Cu3Mn2O8 [P-1] / DFT (r2SCAN) / maximum magnon velocity 38 km s⁻¹ / min. magnon speed 9.4 km s⁻¹
V4C2SbS [P-6m2] / DFT (r2SCAN) / maximum magnon velocity 57 km s⁻¹
BaCoN3 [No. 63] / DFT (r2SCAN) / maximum magnon velocity 8.7 km s⁻¹ / min. magnon speed 2.6 km s⁻¹
ScZr2Fe [No. 71] / DFT (r2SCAN) / maximum magnon velocity 65 km s⁻¹ / min. magnon speed 37 km s⁻¹